compound & symmetry & case & method & result \\
\hline
Pd3Al & Pm-3m & - & PET-OMat-S (machine-learned potential) & energy of formation -0.6 eV per atom \\
Hf4GaGe & P4/nbm & m/n superlattice, m = 1, n = 1 & r²SCAN & density 12.29 g/cm³; mean distance to the nearest neighbour 2.763 Å; lattice constant a 6.643 Å; lattice constant c 5.245 Å; mean distance from Ge to its 10 nearest neighbours 2.791 Å; mean distance from Ga to its 10 nearest neighbours 2.795 Å \\
MnRuAs2P2 & P2/m & m/n superlattice, m = 1, n = 1 & PBEsol+SOC & calculated band gap 0.0 eV \\
AuInGeSe2S2 & P-4 & m/n superlattice, m = 2, n = 2 & SevenNet-l3i5 (machine-learned potential) & energy of formation -0.3 eV per atom \\